Simulation summary

HSE run on AsGa₄In₂P₅ [#146], N substitutional on P (next to 4 Ga), 1 of 10 replaced (remark: doubtful: it includes the strain energy of another functional's geometry) finished: substitutional energy = 1.77 eV
N12 run on Ir₅Pt (110) surface [#123], 7.7-Å-thick slab (remark: doubtful: it includes the strain energy of another functional's geometry) finished: surface energy per unit area = 2.98 J m⁻²
HISS run on AgAu₂Ba₆Pd [#146] finished: DOS within ~0.4 eV of E_F = 0.573 states/eV per atom
HSE run on IrBiS [Pca21], (100) surface, 6.1 Å film finished: calculated smallest valence-to-conduction band gap at the same k-point = 0.852 eV
r²SCAN run on Sr2Ni3 [Cmce], (110) surface, 6.7 Å film finished: work function = 2.76 eV
HSE run on AlPtW [#119] finished: DOS within ~0.4 eV of E_F = 0.344 states/eV per atom
GGA-PBEsol run on RuV₈ (110) surface [#139], 12.6-Å-thick slab finished: surface energy per unit area = 3.00 J m⁻²
HSEsol run on Rh₄ScTe₄Y₃ [#215] (remark: doubtful: it includes the strain energy of another functional's geometry) finished: ScRhTe–YRhTe mixing energy (F4̄3m endmembers as reference) = 7.52 meV atom⁻¹
HSE run on In₅PdZr [#123], Pt substitutional on Pd, 1 of 4 replaced finished: DOS within ~0.4 eV of E_F = 0.391 states/eV per atom
r²SCAN run on Bi₃Mg₄ [#220], neutral Bi-on-Mg antisite, calculated in a cell of 28 atoms finished: DOS within ~0.4 eV of E_F = 0.442 states/eV per atom
HSE run on NiRu₄Y₅ (101) surface [#123], 9.9-Å-thick slab finished: work function = 3.23 eV
r²SCAN run on Hf₂N₅NbZr₂ (110) surface [#107], 6.7-Å-thick slab finished: average nearest-neighbor distance = 2.181 Å, slab thickness d between the centres of the outermost atoms = 4.782 Å, closest atom–atom distance = 2.016 Å
GGA-PBEsol run on BaGdO₂ [#166] finished: calculated VBM–CBM gap = 0.00 eV
N12-SX run on Cd₂SeTe [#122] finished: average electron effective mass = 0.10 m0
PBEsol+SOC run on Hg₂S₃Zn (100) surface [#36], 18.1-Å-thick slab finished: calculated VBM–CBM gap = 0.72 eV
r²SCAN run on InBPAs [Pmm2], neutral In-on-P antisite, 32-atom cell (remark: doubtful: the result may have an error that comes from the set-up or the analysis) finished: mean radial shift ⟨Δr⟩ of the defect's first neighbours (negative if inward) = 0.346 Å
HSE12 run on GeSn₄Te₅ (100) surface [#79], 19.7-Å-thick slab finished: electron affinity χ = 3.50 eV
SCAN+rVV10 run on MgHfPt2Sb2 [I-42d], (110) surface, 8.9 Å film (remark: doubtful: it includes the strain energy of another functional's geometry) finished: surface energy per unit area = 1.61 J m⁻²
vdW-DF2 run on AuZn5 [P-62m], (10-10) surface, 16.5 Å film finished: work function = 4.15 eV
rVV10 run on SSn [#36], atomically thin sheet, layer count 3 finished: cleavage energy E_cl = 0.54 J m⁻²
MACE-MPA-0 (machine-learned potential) run on Cr₅MoV [#11] finished: ΔH_f = 0.01 eV/atom
GGA-PBEsol run on As₂Cu₂LiNaRb₂ [#6] (remark: doubtful) finished: average ε_∞ = 9.263, isotropically averaged refractive index n(λ → ∞) = 3.044
GGA-PBEsol run on HfNSc [#156] finished: DOS within ~0.4 eV of E_F = 0.705 states/eV per atom
MS1 run on Mn3Sn [Fm-3m] (remark: not the ground state) finished: net magnetization = 2.73 μB/atom